Calculated properties

We ran PET-OMat-S (machine-learned potential) on BaCa$_6$ [R-3, No. 148] and found that its elastic stiffness constant C$_{11}$ is 27.61 GPa, its elastic stiffness constant C$_{12}$ is 9.66 GPa, its elastic stiffness constant C$_{13}$ is 4.00 GPa, its elastic stiffness constant C$_{33}$ is 30.73 GPa and its elastic stiffness constant C$_{44}$ is 4.35 GPa.